Formula, Space group, System, Method, Computed G0W0 band gap to which the spectrum is shifted [eV], experimental value
BeSiO3, Aem2, "gap: G0W0, wavelength: 160, thickness: 500", G0W0 from r²SCAN, 9.33, -
orthorhombic strontium stannate, "Pnma, no. 62", "gap: G0W0, wavelength: 589, thickness: 500", G0W0 from r²SCAN, 4.20, band gap 4.16 eV
orthorhombic La3NS3, "Pnma, no. 62", "gap: G0W0, wavelength: 589, thickness: 500", G0W0 from r²SCAN, 2.36, -
tetragonal ZnBaAsF, "P4/nmm, no. 129", "gap: G0W0, wavelength: 808, thickness: 500", G0W0 from r²SCAN, 1.32, -
trigonal InAgP2Se6, "P-31c, no. 163", "gap: G0W0, wavelength: 475, thickness: 500", G0W0 from r²SCAN, 1.56, -
Ba2TiSi2O8, P4bm, "gap: G0W0, wavelength: 589, thickness: 500", G0W0 from r²SCAN, 7.06, -